hexagonal Hf1 N2 Ta1 (P-6m2, no. 187) | DFT (LDA) | density of states within about 0.2 eV of the Fermi level 0.315 states/eV per atom
tetragonal Co1 Sc2 (I4/mcm, no. 140), at the lattice parameters of Ta$_2$Co | DFT-PBE | density of states within about 0.2 eV of the Fermi level 1.204 states/eV per atom
rhombohedral C2 Hf1 Mo1 W1 (R3m, no. 160) | DFT-r2SCAN | density of states within about 0.2 eV of the Fermi level 0.633 states/eV per atom | Drude plasma energy (mean over directions) 4.864 eV | Drude plasma energy (in the basal plane) 4.901 eV | Drude plasma energy (along c) 4.788 eV | resistivity times mean free path, ρλ (mean over directions) 9.511 10⁻¹⁶ Ω m² | resistivity times mean free path, ρλ (in the basal plane) 9.110 10⁻¹⁶ Ω m²
B2 PdCu (Pm-3m, no. 221), P = 5 GPa | DFT-r2SCAN (remark: doubtful) | density of states within about 0.2 eV of the Fermi level 0.568 states/eV per atom
tetragonal Al1 Ge1 Na1 (P4/nmm, no. 129) | DFT-PBE | density of states within about 0.2 eV of the Fermi level 0.148 states/eV per atom
rock-salt ScS (Fm-3m, no. 225) | PW91 | density of states within about 0.2 eV of the Fermi level 0.543 states/eV per atom | mean Fermi velocity 7.114 10⁵ m/s | Drude plasma energy (mean over directions) 6.503 eV | resistivity times mean free path, ρλ (mean over directions) 8.746 10⁻¹⁶ Ω m²
rock-salt HgS | DFT-PBE | density of states within about 0.2 eV of the Fermi level 0.445 states/eV per atom | mean Fermi velocity 5.554 10⁵ m/s
orthorhombic C2 La1 Ni1 (Amm2, no. 38) | DFT-PBE | density of states within about 0.2 eV of the Fermi level 0.525 states/eV per atom | mean Fermi velocity 2.836 10⁵ m/s
NaCl-type ScSb | DFT (LDA) | density of states within about 0.2 eV of the Fermi level 0.184 states/eV per atom | mean Fermi velocity 6.959 10⁵ m/s
CaAl2Si2 (P-3m1) | PBE+SOC | density of states within about 0.2 eV of the Fermi level 0.135 states/eV per atom
Heusler YAu$_2$In (Fm-3m, no. 225) | SCAN | density of states within about 0.2 eV of the Fermi level 0.392 states/eV per atom | mean Fermi velocity 9.053 10⁵ m/s
cubic Cd1 O1 (Fm-3m, no. 225) | DFT-PBE | density of states within about 0.2 eV of the Fermi level 0.040 states/eV per atom